Simulation summary

β-N4Si3 (P6_3/m, hexagonal), substitutional Pd on the Si site (Pd_Si), net spin 2 μB at charge 0 and 3 μB at charge -1 by HSE (remark: the spin is unsure; a lower electronic state was found; such values missed their lab check) -> emission width at 0 K (electron capture at charge 0) 0.52 eV, emission width at 0 K (hole capture at charge -1) 0.45 eV
AuAl2 (Fm-3m), interstitial O by r²SCAN -> relaxation volume (192-site supercell) 13.5 Å³, distance from the defect atom to the nearest Al atom 1.73 Å, Bader charge of the O defect atom -1.60 e
gas-phase electron-impact dissociative ionization HNiPr2 + e⁻ → H⁺ + (CH3)2CHNHC(CH3)2 + 2e⁻, parent molecule: diisopropylamine by ωB97M-V//ωB97X-D3(BJ) -> thermochemical threshold energy at 0 K 17.22 eV
*Al(CH3)3Br + *TiBr3 → *Al(CH3)2Br + *Ti(CH3)Br3 on Al-terminated Al3Ti(110) by optB88-vdW//rev-vdW-DF2 (remark: this method puts whole depositions too far uphill; the program warned about an electronic state; an adsorbate has partly split) -> reaction energy (each species adsorbed separately) -0.48 eV
In-Zn-O in the amorphous phase (In:Zn at. ratio 1:1), O atom (bonded to 1 In and 3 Zn; 2.95 Å from the defect) at an O vacancy (charge 0; the missing O was bonded to 1 In and 3 Zn; nearest metals In at 1.7 Å, Zn at 1.7 Å, Zn at 1.7 Å, Zn at 2.6 Å and Zn at 3.3 Å) by r²SCAN (remark: such values missed their lab check; a learned potential made the glass; the sign means little, as η is near 1) -> quadrupole coupling C_Q of ¹⁷O 3.01 MHz, field-gradient asymmetry η 0.90
Si, Au at a substitutional site adjacent to H at an interstitial site (Au_Si–H_i), charge -1, spin 1/2, about C1 symmetry, nucleus: Si with 3 Si at 2.31 to 2.36 Å, 1 Au at 2.43 Å and 1 H at 2.55 Å, 3.91 Å from the atom with the most spin by HSE -> net spin on the atom (in its Voronoi cell) 0.160 electrons, net s spin on the atom (in its PAW sphere) 0.009 electrons, net p spin on the atom (in its PAW sphere) 0.062 electrons, net d spin on the atom (in its PAW sphere) 0.001 electrons
reduced-density amorphous InGaZnO4 (ρ = 4.75 g cm⁻³), In atom (bonded to 4 O; to 5 O without the defect; 2.51 Å from the defect) at an O vacancy holding one H (charge +1; as H on metal; the missing O was bonded to 2 In and 1 Zn; nearest metals In at 2.1 Å, Zn at 2.5 Å, In at 2.6 Å, Zn at 2.9 Å and Zn at 3.7 Å) by r²SCAN (remark: not checked against measurements; a learned potential made the glass; without the cell's charged background, about 0.2 eV higher per unit of positive charge; with the core hole its sign may differ) -> initial-state In 1s binding-energy shift (relative to its element's mean in the defect-free film) 0.69 eV, initial-state In 1s binding-energy shift (relative to the same atom without the defect) 0.59 eV
bulk CuCl2 (C2/m), etch reaction CuCl2(s) + 2 CO(g) → CuCl2(CO)2(g) by HSE06-D3(BJ)//r²SCAN+rVV10 (remark: only r2SCAN+rVV10 has a lab check's verdict) -> overall reaction energy per atom removed 1.14 eV